First-principles data

Compound, Functional, Remark, Activation barrier from the separately adsorbed reactants [eV]
reaction MoH2* + H* → MoH* + H2* on the Mo(110) surface, RPBE//rev-vdW-DF2, "only an estimate, as no saddle converged", 1.18
reaction CH3C(C)C(CH2)O* + O* → CH3C(C)C(CH)O* + OH* on the Ru(0001) surface, r2SCAN+rVV10//rev-vdW-DF2, the same calculation in rev-vdW-DF2 missed its lab check, 2.05